formula	symmetry	system	theory	remark	result
Ag$_{3}$Au	C2/m, #12	-	SOGGA	doubtful: it includes the strain energy of another functional's geometry	formation energy from the elements -0.02 eV atom⁻¹
In$_{2}$NTi$_{6}$	P-3m1, #164	-	HISS	-	DOS within ~0.4 eV of E$_{F}$ 0.701 states/eV per atom
BeMg$_{3}$S$_{4}$	I-42m, #121	-	r2SCAN50	-	theoretical bandgap 6.96 eV
AsGa$_{4}$P$_{2}$Sb	Pm, #6	neutral Ga on the P site (site 1 of 2), 32-atom simulation cell	r2SCAN	-	mean radial displacement of the defect's first coordination shell (positive outward) 0.038 Å; largest displacement magnitude among host-lattice atoms 0.143 Å
BiF$_{6}$Rb	R-3, #148	(11-20) surface, thickness t = 11.7 Å	TM	-	CBM depth below vacuum 6.25 eV
NbTa$_{3}$W$_{4}$	I4mm, #107	-	WC	doubtful: it includes the strain energy of another functional's geometry	excess enthalpy over a mechanical mixture of P4/nmm NbW and P4/nmm TaW -0.291 meV per atom
ZrNbW2N4	P-6m2	neutral W-on-Nb antisite, 32-atom cell, from the pure elements	r2SCAN+SOC	doubtful	ΔE$_{f}$ 2.74 eV
Fr2NaFeCl6	Fm-3m	-	PBEsol	-	average electron effective mass 2.98 mₑ